First-principles data

a mean-field microkinetic model on RPBE//rev-vdW-DF2 (worse than guessing on published processes) predicts that CoSi-on-CoSi(100) thermal ALD (Co/Si-terminated starting surface, CoCl2 pulse then SiH2Cl2 pulse) (doses: 10 Pa for 2 s then 100 Pa for 10 s, with 5 s purges) (remark: this model missed its lab check; growth from the precursor alone may be false; some by-products' volatility is assumed; self-limited growth, off the film's composition; the amount may depend on the film's assumed reach) has a net Co growth per cycle (100 °C) of 11 atoms/nm², a net Si growth per cycle (100 °C) of 21 atoms/nm², a net Co growth per cycle (200 °C) of 18 atoms/nm², a net Si growth per cycle (200 °C) of 36 atoms/nm², a net Co growth per cycle (300 °C) of 24 atoms/nm² and a net Si growth per cycle (300 °C) of 48 atoms/nm².
a mean-field microkinetic model on r2SCAN+rVV10//rev-vdW-DF2 (worse than guessing on published processes) predicts that thermal CoSi2 ALD on Si-terminated CoSi2(111) with the β-diketonate precursor Co(acac)2 pulsed before the co-reactant SiH2Cl2 (doses: 10 Pa for 2 s then 100 Pa for 10 s, with 5 s purges, acac: acetylacetonate) (remark: this model missed its lab check; growth from the precursor alone may be false; the model has no sink for the precursor's carbon, so any that stays limits growth; the precursor may be bound too weakly, as this method favours another spin; saturation is unsure, as dense layers rebuild the surface; no growth of CoSi2, with solid C favoured; that may be false, as this functional puts deposition too far uphill) has a net Co growth per cycle (200 °C) of 0.00 atoms/nm² and a net Si growth per cycle (200 °C) of 0.00 atoms/nm².
a mean-field microkinetic model on rev-vdW-DF2 (worse than guessing on published processes) gives thermal ALD of Co on Co(0001) from Co(CO)3(NO), then HCHO (doses: 10 Pa for 2 s then 100 Pa for 10 s, with 5 s purges) (remark: this model missed its lab check; may miss an oxide, with no Hubbard U; the model has no sink for the precursor's carbon, so any that stays limits growth; saturation is unsure, as dense layers rebuild the surface; unlimited, CVD-like growth from an endless supply of gas, with solid C favoured) a net Co growth per cycle (400 °C) of 1400 atoms/nm².